Simulation summary

With PBEsol, we obtain for FeMnPtPd2Ni3 [Pm] (at 6 GPa) a density of states within about 0.2 eV of the Fermi level of 0.950 states/eV per atom, a spin polarisation near the Fermi level of -46.92 % and a largest spin moment on one atom of 3.350 μB.
Calculations on Pb3Ge7 [I-4m2] with OFR2 yield a density of states within about 0.2 eV of the Fermi level of 0.413 states/eV per atom.
With HSE06, we obtain for cubic In$_{3}$S$_{4}$ [#215] a density of states within about 0.2 eV of the Fermi level of 0.301 states/eV per atom and an energy relative to the Fd-3m structure of 41.98 meV/atom.
With LDA, we obtain for monoclinic NiFe$_{2}$Se$_{4}$ [#12] ((001)-plane biaxial strain: -1.5%) a density of states within about 0.2 eV of the Fermi level of 0.996 states/eV per atom, a spin polarisation near the Fermi level of -41.08 % and a largest spin moment on one atom of 1.780 μB.
With r²SCAN+D4+SOC, we obtain for trigonal Ba$_{2}$Ag$_{6}$In [#164] a density of states within about 0.2 eV of the Fermi level of 0.434 states/eV per atom.
Calculations on tetragonal Y$_{2}$PdAu$_{3}$Ga$_{4}$ [#115] with r2SCAN yield a density of states within about 0.2 eV of the Fermi level of 0.442 states/eV per atom.
Calculations on cubic La$_{3}$Tl [#221] with r2SCAN yield a density of states within about 0.2 eV of the Fermi level of 1.429 states/eV per atom and a mean Fermi velocity of 2.823 10⁵ m/s.
Calculations on trigonal TiCuB [#164] (under biaxial strain of +3% in the (0001) plane, other dimensions fixed) with LDA (remark: doubtful: the average over energy may be far from the value at the Fermi level itself, and can even change the other way) yield a density of states within about 0.2 eV of the Fermi level of 0.466 states/eV per atom.